crystal  space group  system  functional  remark  substitutional energy [eV]
ScPd5Te  P4/mmm  Br_{Te}, 1/4 substitution  optB88-vdW  -  0.6
TaWMoP3  R3  Hf substituting for W, 1 in 4  HSE06 hybrid DFT  -  -1.7
Mg3Ag4Al  I4/mmm  Cd_{Mg} (14-fold site), 1/15 substitution  DFT-LDA  doubtful: it includes the strain energy of another functional's geometry  0.4
BaCaPtAl  R3m  La_{Ba}, 1/7 substitution  MS1  doubtful: it includes the strain energy of another functional's geometry  -0.3
CaLaCuTe3  Cmcm  Li_{Cu}, 1/6 substitution  r²SCAN+D4  -  -1.5
In4Al3As2Sb5  Cm  Mg substituting for In (site 3 of 4), 1 in 12  PET-OMat-S+D3(BJ) (machine-learned potential)  -  0.0
CoPt3Ni2Al6  C2/m  Cd substituting for Al (next to 2 Co, 2 Ni and 4 Pt), 1 in 12  HSE06 hybrid DFT  not the ground state; doubtful: it includes the strain energy of another functional's geometry  1.5
TiNb6Ga  Amm2  Ta_{Ti}, 1/4 substitution  DFT (PBEsol)  -  0.2
Hf6InSb  Pm-3  Pb substituting for Sb, 1 in 4  PET-OMat-S (machine-learned potential)  -  0.9
Mg3La4Ag  P4/mmm  In_{Ag}, 1/4 substitution  r²SCAN+SOC  doubtful: it includes the strain energy of another functional's geometry  -0.7
BaCd2  Imma  Sr_{Ba}, 1/8 substitution  r²SCAN+SOC  doubtful: it includes the strain energy of another functional's geometry  0.0
Cu2ZnAlSe4  I-42m  Si_{Al}, 1/4 substitution  r2SCAN meta-GGA  -  1.1